First-principles data

r²SCAN predicts that Ba₃Cu₃Sc₄O₁₂ (I4/mcm) (remark: without LO-TO splitting) has a highest zone-center phonon of 693 cm-1. r²SCAN predicts that LaZrSbO₆ (P312) (remark: without LO-TO splitting) has a highest zone-center phonon of 658 cm-1. r²SCAN predicts that Nd₃TaO₇ (Cmcm) (remark: has imaginary modes; without LO-TO splitting) has a highest zone-center phonon of 873 cm-1. r²SCAN gives Na₂WO₂F₄ (Pbcn) (remark: without LO-TO splitting) a highest zone-center phonon of 989 cm-1. r²SCAN predicts that SrZrGe₂O₇ (C2) (remark: without LO-TO splitting) has a highest zone-center phonon of 870 cm-1. r2SCAN+U gives BaSr2CoO5 (I4/mcm) (remark: without LO-TO splitting) a highest zone-center phonon of 711 cm-1. r²SCAN gives CaSn(PO₄)₂ (C2/m) (remark: without LO-TO splitting) a highest zone-center phonon of 1219 cm-1. r²SCAN gives Ba₂Mg₇F₁₈ (P-1) (remark: without LO-TO splitting) a highest zone-center phonon of 558 cm-1. r2SCAN+U gives Mg2VO3 (Immm) (remark: without LO-TO splitting) a highest zone-center phonon of 536 cm-1. r²SCAN gives CuNb2O6 (C2/m) (remark: has imaginary modes; without LO-TO splitting) a highest zone-center phonon of 867 cm-1. r2SCAN+rVV10 gives Cs₂Rb₃InBr₆ (C2/m) (remark: has imaginary modes; without LO-TO splitting) a highest zone-center phonon of 103 cm-1. r2SCAN+rVV10 gives MgTe₂F₁₀ (Ibam) (remark: has imaginary modes; without LO-TO splitting) a highest zone-center phonon of 643 cm-1. r²SCAN predicts that CaGa₂O(BO₃)₂ (R32) (remark: has imaginary modes; without LO-TO splitting) has a highest zone-center phonon of 1270 cm-1. r2SCAN+rVV10 predicts that Sr₆AsP₂N (P2₁/c) (remark: has imaginary modes; without LO-TO splitting) has a highest zone-center phonon of 355 cm-1. r²SCAN predicts that BaMg3(P2O7)2 (P21/c) (remark: without LO-TO splitting) has a highest zone-center phonon of 1233 cm-1. r²SCAN predicts that Eu(OH)Br (C2/m) (remark: without LO-TO splitting) has a highest zone-center phonon of 3765 cm-1. r²SCAN predicts that NaTi2(PO4)3 (R-3c) (remark: without LO-TO splitting) has a highest zone-center phonon of 1217 cm-1. r2SCAN+rVV10 gives BiHgN (C2/m) (remark: without LO-TO splitting) a highest zone-center phonon of 2355 cm-1. r²SCAN gives LiSr₃SbO₆ (R-3c) (remark: without LO-TO splitting) a highest zone-center phonon of 672 cm-1. r²SCAN predicts that Ca3YAs3 (P213) (remark: without LO-TO splitting) has a highest zone-center phonon of 232 cm-1. r²SCAN gives Ag3InF7 (Cm) (remark: has imaginary modes; without LO-TO splitting) a highest zone-center phonon of 472 cm-1. r²SCAN gives Cu₂MnSnSe₂S₂ (C2) (remark: without LO-TO splitting) a highest zone-center phonon of 320 cm-1. r²SCAN predicts that NiSi₆₄ (P-43m) (remark: has imaginary modes; without LO-TO splitting) has a highest zone-center phonon of 515 cm-1. r²SCAN gives HfNiGa (P-62m) (remark: has imaginary modes; without LO-TO splitting) a highest zone-center phonon of 245 cm-1. r²SCAN predicts that CaCu₂SnS₄ (I-42m) (remark: without LO-TO splitting) has a highest zone-center phonon of 356 cm-1. r2SCAN+U gives GdMnGe₂O₇ (Cmme) (remark: without LO-TO splitting) a highest zone-center phonon of 814 cm-1. r²SCAN predicts that Cu₂CdSiSe₂S₂ (Fmm2) (remark: without LO-TO splitting) has a highest zone-center phonon of 463 cm-1. r2SCAN+U gives SrMoF₅ (C2/c) (remark: without LO-TO splitting) a highest zone-center phonon of 580 cm-1. r²SCAN predicts that PtAsP (P2₁3) (remark: without LO-TO splitting) has a highest zone-center phonon of 416 cm-1. r2SCAN+rVV10 predicts that Ca₂GaSbSe₅ (Cmc2₁) (remark: without LO-TO splitting) has a highest zone-center phonon of 294 cm-1. PBEsol+U gives CuSiO₃ (Pmma) (remark: without LO-TO splitting) a highest zone-center phonon of 1062 cm-1. r²SCAN gives Sr2InAlS5 (Cmc21) (remark: without LO-TO splitting) a highest zone-center phonon of 509 cm-1.